With RPBE, we obtain for the (101̄0) surface plane of MAX-phase Ti₂GeC an adsorption energy of atomic hydrogen at the GGA-RPBE level of 0.18 eV, a RPBE adsorption energy of OH of -0.824 eV and a RPBE-calculated ΔE_ads(H) − ΔE_ads(OH) of 1.00 eV. With HSE06 hybrid DFT, we obtain for CaFe2O4-type BaHo₂O₄ (remark: 4f levels left out) a calculated bandgap energy of 4.77 eV. Calculations on the (041) surface plane of Y₂Cu₂Pb [Cmmm, no. 65] with r2SCAN meta-GGA yield a r2SCAN E_ads(H₂O, molecular) of -0.98 eV. Calculations on the (112̄3) surface plane of palmierite-type Sr₃V₂O₈ with r2SCAN meta-GGA yield a surface formation energy of 0.77 J/m². Calculations on CdZn₄Te₄S [I4̄, no. 82] with HSE06 hybrid DFT yield a calculated bandgap energy of 2.10 eV. Calculations on Ba₂ZrF₈ [Pnma, no. 62] (start: r²SCAN) with G0W0@r2SCAN yield a smallest vertical quasi-particle gap at the G₀W₀ level with an r²SCAN reference of 10.54 eV and a r2SCAN-based G0W0 direct–fundamental gap difference of 0.00 eV. Calculations on the (111) surface plane of VNi₂Ir [I4̄m2, no. 119] (NM calculation) with r2SCAN meta-GGA yield a workfunction of 4.62 eV. Calculations on alpha-V2O5 [Pmmn] with r2SCAN+rVV10 yield a magnetic moment of 0.00 μB/atom. Calculations on the (081) surface plane of Ta₃Nb₂B₆ [Cmmm, no. 65] with r2SCAN meta-GGA yield a surface formation energy of 3.19 J/m². Calculations on the neutral point defect V_{S} in AgCuCdSiS₄ [I4̄, no. 82] with r2SCAN meta-GGA yield a change in total cell magnetization due to one vacancy of 0.00 μB. Calculations on La2Mg2GeO7 [P-421m] with an estimate of Ce³⁺'s light (r2SCAN+U ΔSCF and a learned potential's force constants, scaled to measurement) yield an estimated Eem (Ce³⁺, 5d→4f) of 2.93 eV. With r2SCAN+rVV10, we obtain for the (20-1) surface of AgAuGa2Te2Se2 [C2] a surface formation energy of 0.57 J/m².